Simulation summary

Pd1 S1 Se1 (space group P2₁/c, No. 14), neutral vacancy on the Se sublattice (V_Se), supercell size: 24 atoms, reference: pure elements by LDA (remark: doubtful: it includes the strain energy of another functional's geometry) → formation energy 2.08 eV
Nb1 S2 Se2 W1 (space group Cm, No. 8), substitutional P impurity at the S site (P_S) (next to 2 Nb and 1 W), 1 out of 12 by PBE+D3(BJ) → density of states within about 0.4 eV of the Fermi level 0.456 states/eV per atom
rutile-type CaBr₂ by r2SCAN → lattice constant a 6.814 Å, lattice constant c 4.368 Å
Al1 As3 Ga1 In1 (space group Imm2, No. 44), (010) surface plane, film thickness 8.3 Å by PBE0@PBE → calculated smallest direct gap 2.392 eV
β-ZrNCl, 2D slab, 2-layer-thick film by LDA → mean electron effective mass 0.59 m_e
O5 P1 Ta1, film, in (100) orientation,, around 10 Å in thickness, indices relative to the ordered structure's axes, outermost O exchanged for Se by HSE06@PBE → calculated band gap 2.04 eV
Cd2 Te3 Zn1 (space group P3m1, No. 156), substitutional Li impurity at the Zn site (Li_Zn), 1 out of 4 by revPBE (remark: doubtful) → net spin moment of the cell 0.134 μB, largest spin moment on one atom 0.008 μB
Pt2CuAl6 (space group P-3m1), neutral Al vacancy (next to 6 Al and 4 Pt), 36-atom cell, from the pure elements by r2SCAN (remark: doubtful) → formation energy 2.62 eV